crystal; space group; case; functional; remark; result
TaW2ReSe8; Pmm2, No. 25; -; DFT (LDA); doubtful: it includes the strain energy of another functional's geometry; formation energy from the elements -0.55 eV atom⁻¹
W4S5Se3; Pm, No. 6; Pm configuration, 45% heteroatomic pairs; r2SCAN0; -; calculated VBM–CBM gap 2.14 eV
GaSb; P4/mmm, No. 123; at 1.5 GPa; DFT-r2SCAN; -; density of electronic states g(E) within roughly 0.2 eV on either side of the Fermi level 0.431 states/eV per atom
PbHgS2; R3m, No. 160; -; HSE06@PBE; -; calculated VBM–CBM gap 1.03 eV
TiBiSc2O6; R32, No. 155; -; DFT-r2SCAN; -; magnetization M 0.10 μB per atom
SnSiO4; C2; -; MACE-MPA-0+D3(BJ) (machine-learned potential); -; bulk modulus K 27 GPa
BiTaO4; I4_1/amd, No. 141; -3% axial strain along [001] at fixed cross-section; DFT-PBEsol; -; "mean distance to the closest neighbouring atom 1.930 Å; shortest O nearest-neighbour distance 1.846 Å; longest O bond length in the first coordination shell 1.846 Å"
GeBi2Te4; -; sheet, -0.8% biaxial strain in its plane; DFT-PBEsol; doubtful; E_vac − E_VBM 5.13 eV